Computed values

At the PBEsol0 level, BaAg₂SiSe₂Te₂ [No. 42] (uniaxial [001] strain of +1%) shows a calculated energy gap of 1.88 eV. According to GW (G0W0@r2SCAN), Hf3TiO8 [Pm-3m] has a calculated energy gap of 3.01 eV. At the BEEF-vdW level, Cd₂LaPt [No. 63] shows a calculated energy gap of 0.00 eV. At the HSE06 level, SrBi₂SnO₆ [No. 146] (remark: doubtful: the cells may differ in a second way, such as a distortion that only some of them made, so their differences needn't come from the stated change) shows a calculated energy gap of 4.17 eV. According to HSE06, ZnGa₂SnO₆ [No. 146] (uniaxial [11-20] strain of +2%) has a calculated energy gap of 3.64 eV. At the r2SCAN level, AuSi₂ [No. 61] ([100], [001] shear strain component = +4.5%) shows a calculated energy gap of 0.00 eV. According to HSE06, BaAu₂HfSe₄ [No. 23] has a calculated energy gap of 1.99 eV. At the HSEsol level, ε-TeI₄ (remark: doubtful: the step to a band edge, which was taken from another method's bands, may not hold here) shows a calculated energy gap of 2.47 eV. At the r2SCAN+D4 level, C11H13ClN2O [P-1] (+1.5% uniaxial strain along [100]) shows a calculated energy gap of 3.34 eV. At the HSE06 level, Ta3Nb2Fe [Cmmm] (spins ferromagnetic) shows a calculated energy gap of 0.00 eV. According to HSEsol, Lu₄AuCu₂Ga [No. 166] (at the lattice parameters of Sc₄AuCu₂Ga) has a calculated energy gap of 0.00 eV. At the HSE06 level, Mg₂Hg₅STe₆ [No. 8] shows a calculated energy gap of 0.67 eV. According to HSE06, TaSi₅CGe₅ [No. 156] has a calculated energy gap of 0.00 eV. According to PBEsol, Zr₃Ti₃C₂N₄ [No. 25] (uniaxial [010] strain of -2.4%) has a calculated energy gap of 0.00 eV. At the PBEsol level, rhombohedral LaGaO₃ [No. 167] shows a calculated energy gap of 3.69 eV. Experiment gives LaGaO3 (orthorhombic perovskite, Pnma) a band gap of 4.4 eV. According to mBEEF, Nb2CS2 [R-3m] has a calculated energy gap of 0.00 eV. Experiment gives Nb2CS2 (MXene) a band gap of 0 eV (a metal, no gap). At the HSE06 level, RbGeBiI₆ [No. 149] shows a calculated energy gap of 3.05 eV. At the HSE06 level, Li₂NaTaSe₂S₂ [No. 42] shows a calculated energy gap of 3.19 eV. According to PBEsol+SOC, FeMn [No. 221] has a calculated energy gap of 0.00 eV. At the HSE06 level, HfZrMo₄O₁₆ [No. 12] (uniaxial [100] strain of +3%) shows a calculated energy gap of 4.39 eV. At the AM05 level, Hg₂WMoN₄ [No. 187] shows a calculated energy gap of 0.00 eV. According to HSEsol, BeHg3STe3 [Amm2] has a calculated energy gap of 0.40 eV. According to TASK, LaTaO₄ [No. 88] (at 20 GPa) has a calculated energy gap of 5.54 eV. At the HSE12 level, Ce₂Ir₃PdSi₄ [No. 115] shows a calculated energy gap of 0.00 eV.